Simulation summary

## orthorhombic Al2ZnO4 (Cmcm), Cu at the Zn position, 1 in every 6 substituted
DFT-PBEsol results
substitution energy: 2.09 eV

## monoclinic Sn4S5Se2Te (Cm), I at the Se position, 1 in every 4 substituted
r2SCAN+rVV10 results
remark: doubtful: it includes the strain energy of another functional's geometry
substitution energy: -0.03 eV

## orthorhombic Mg3SSeTe (Imm2), Cl at the S position, 1 in every 5 substituted
revTPSS results
remark: doubtful: it includes the strain energy of another functional's geometry
substitution energy: 1.51 eV

## cubic ZnMg3O4 (Pm-3m), Al at the Zn position, 1 in every 4 substituted
DFT-PBE results
remark: doubtful: it includes the strain energy of another functional's geometry
substitution energy: -1.92 eV

## orthorhombic Pb4SSe2Te (Pmmm), Br at the S position, 1 in every 4 substituted
MACE-MPA-0 (machine-learned potential) results
substitution energy: -0.33 eV

## trigonal Ga6PAs5 (P3m1), Zn at the Ga position (site 1 of 6), 1 in every 18 substituted
PET-OMat-S+D3(BJ) (machine-learned potential) results
substitution energy: 0.44 eV

## epsilon-ZrH2 (I4/mmm), O substituting for H, 1 in 32
SevenNet-0 (machine-learned potential) results
substitution energy: -3.12 eV

## tetragonal Au (I4/mmm), Zn at a substitutional site, (001)-oriented, in-plane biaxial strain of +1.6%, 1 of 27 sites doped
PET-OMat-S (machine-learned potential) results
substitution energy: -0.65 eV